At the r2SCAN level, GeSi5P4 (space group C2/m) shows a ΔHf of -0.10 eV/atom.
At the PBEsol level, ZnTcSc2 (space group Fm-3m) shows a ΔHf of -0.28 eV/atom.
According to r2SCAN, Na2KB3O6 (space group Cc) (non-spin-polarized) has a ΔHf of -2.43 eV/atom.
At the PBEsol level, Pb3Mg (space group Pm-3m) shows a ΔHf of -0.02 eV/atom.